1. Ti3Sb (space group Pm-3n, #223), (100) surface, terminated by a half-occupied layer of Ti over Ti2Sb: r²SCAN tensile surface stress averaged over directions 1.3 N/m
2. wurtzite BeO (space group P63mc), F on O's site next to a vacancy of Be: HSE (remark: some electrons of F_O(-3) may be the host's own) binding energy (positive if they attract) (Fermi level at the conduction band's bottom) -1.53 eV
3. β-Si3N4 (space group P63/m), (10-10) surface, ending in Si over N, from the bulk band edges: r²SCAN electron affinity 1.41 eV [expt.: Si3N4 (amorphous): electron affinity = 2.1 eV]
4. ZnGeAsP (space group Cc), P vacancy, in the growth that favours it most: r²SCAN with HSE06 band edges formation energy with Fermi level in mid gap 1.80 eV
5. MgCd2Se2S (space group Cmc21, #36), interstitial H (H_{i}), in the growth that favours it most: r²SCAN+rVV10 with HSE06 band edges formation energy with Fermi level at valence band top (charge +1) 0.28 eV, formation energy with Fermi level at valence band top (charge -1) 4.05 eV
6. ScFe4Al8 (space group I4/mmm), (110) surface, ending in 2 Fe over 2 Al: r²SCAN work function 4.10 eV
7. HfZr2C3 (space group C2/m, #12), (131) surface, terminated by HfZr2C3 over HfZr2C3: r²SCAN work function 4.08 eV
8. PbGa2PaBr8 (space group P2/m, #10): r²SCAN+rVV10 sizes of spin moments (with spin-orbit coupling, Pa) 0.89 μB, net spin moment (with spin-orbit coupling) 0.93 μB per formula unit
9. Ba2CuAu (space group R3m, #160): r²SCAN+rVV10 formation energy -0.37 eV/atom
10. monoclinic HfO2 (space group P21/c), C on O's site next to C on O's site: r²SCAN (remark: a level of C_O–C_O may be missing) transition level above valence band (+2/+1) 2.76 eV, transition level above valence band (+1/0) 3.00 eV, transition level above valence band (0/-1) 3.30 eV, transition level above valence band (-1/-2) 3.50 eV, transition level above valence band (-2/-4) 3.93 eV
11. MgZnTe2 (space group P-4m2, #115), Zn vacancy defect (v_{Zn}): r²SCAN+rVV10 with HSE06 band edges (remark: further charges may be stable) transition level above valence band (-1/-2) 1.15 eV, transition level below conduction band (-1/-2) 1.40 eV
12. diamond cubic Si (space group Fd-3m), Se on Si's site next to interstitial Cl: HSE (remark: shallow levels aren't counted) highest stable charge 1 e, lowest stable charge 0 e
13. HgCdS2 (space group P21/m, #11): HSE computed layer band gap 2.07 eV
14. Sm2(CN2)3 (space group C2/m, #12), (100) surface, terminated by N over C, from the bulk band edges: HSE (remark: 4f levels left out) ionization potential 6.23 eV
15. MgZnSn2As4 (space group I-4, #82), As vacancy defect (v_{As}): DD-RSH-CAM transition level above valence band (+1/0) 0.45 eV, transition level below conduction band (+1/0) 0.66 eV, transition level above valence band (0/-1) 0.68 eV, transition level below conduction band (0/-1) 0.43 eV
16. Sn0.378Zn0.622S (space group F-43m, #216), random-alloy phase: r²SCAN (remark: The cell didn't keep the structure that is given, since its atoms moved up to 2.1 Å from their sites, the atoms of one kind of site moved 0.29 Å together and it was strained by 4%, so its values are those of a distorted form) mixing energy -7.4 meV/atom, interaction parameter -0.063 eV per shared site, density 4.28 g/cm³, volume above Vegard's law -6.3 %
17. ScRh3C (space group Pm-3m, #221), (110) surface, terminated by a half-occupied layer of Rh over ScRhC: r²SCAN work function 4.00 eV
18. 4H-strontium manganese trioxide, (10-12) surface, terminated by a half-occupied layer of O over Mn, from the bulk band edges: HSE electron affinity 3.45 eV
19. SmMoO4F (space group P21/c, #14), (001) surface, terminated by O over F (out of OF), O (out of OF) and Mo: r²SCAN surface energy 0.66 J/m2
20. AgAlTe2 (space group I-42d), Ag migration by the vacancy mechanism, charge: 1, path: the easiest: HSE06 on a learned potential's paths migration barrier 0.52 eV
21. Y2Mo4O15 (space group P21/c), C on O's site, site 4e at 0.26 0.64 0.38, in the growth that favours it most: r²SCAN with HSE06 band edges (remark: further charges may be stable) formation energy with Fermi level in mid gap 5.32 eV
22. SrRh2O4 (space group Pmmn, #59), (011) surface, terminated by a half-occupied layer of O over Sr, 2 O and 4 Rh, from the bulk band edges: HSE ionization potential 5.01 eV
23. CaCuIn2 (space group Cmcm, #63), (001) surface, terminated by In over CaCu: r²SCAN surface energy 1.12 J/m2
24. ZnAs2O4 (space group P21/c), N on O's site, site 4e at 0.39 0.63 0.08: HSE transition level above valence band (+1/0) 0.11 eV, transition level below conduction band (+1/0) 4.74 eV, transition level above valence band (0/-1) 1.73 eV, transition level below conduction band (0/-1) 3.11 eV
25. orthorhombic dicalcium germanide, (101) surface, terminated by CaGe over Ca, from the bulk band edges: HSE ionization potential 3.20 eV
26. Ca2LaNbO6 (space group Pc, #7), substitutional Zr impurity at the La site (Zr_{La}): r²SCAN with HSE06 band edges (remark: further charges may be stable) zero phonon line (hole capture at charge 0) 4.16 eV, relaxation energy (hole capture at charge 0) 0.97 eV, mean phonon energy (hole capture at charge 0) 71 meV, lower bound on the Huang Rhys factor (hole capture at charge 0) 13.7, classical barrier to nonradiative capture (hole capture at charge 0) 2.61 eV, emission peak if radiative (hole capture at charge 0) 3.19 eV
27. MnP2S6 (space group C2, #5): r²SCAN+rVV10 exfoliation energy 16.9 meV/Å², exfoliation energy 55 meV/atom, layer ionisation energy 6.43 eV, layer electron affinity 5.63 eV
28. BiInO4 (space group P2/c, #13), (010) surface, terminated by 2 O over In: r²SCAN tensile surface stress averaged over directions 1.9 N/m
29. AgNb2Se4S2 (space group C2/m, #12): r²SCAN+rVV10 layer spacing in the crystal 6.06 Å, shortest contact between layers 3.57 Å
30. B-ditantalum pentoxide, interstitial Ag (Ag_{i}): r²SCAN with HSE06 band edges (remark: further charges may be stable) unpaired electrons (charge +2) 1, unpaired electrons (charge +1) 0.00
31. NaCaSiO3(OH) (space group P21, #4), substitutional N impurity at the O site (N_{O}), site 2a at 0.29 0.69 0.29: r²SCAN with HSE06 band edges unpaired electrons (charge +2) 1, unpaired electrons (charge +1) 0.00, unpaired electrons (charge 0) 1, unpaired electrons (charge -1) 0.00
32. Cu4Si (space group I4/m, #87), (110) surface, terminated by a half-occupied layer of Si over Cu: r²SCAN surface energy 1.59 J/m2